Computed values

Ti_Ni substitutional defect at the Σ7 (321)[-111] symmetric tilt GB in NiAl (CsCl type), substitutional at the most open Ni site, one solute per 0.92 nm²
functional: DFT (r2SCAN)
remark: not checked against measurements
segregation energy relative to a substitutional site in bulk NiAl (negative = favorable segregation): -1.19 eV

Ti-for-Al substitution at the NiAl(110)‖w-AlN(000-1) (N-terminated) coincidence interface, substituting for Al 0.8 Å from the interface plane, one solute atom per 0.93 nm², matched at 8:11 surface cells, rotated by 12.4°, AlN strained by 3.7% and -2.7%
functional: DFT (r2SCAN)
remark: not checked against measurements; an idealized interface, with no sites tried inside the AlN
segregation energy relative to a substitutional site in bulk NiAl (negative = favorable segregation): -0.19 eV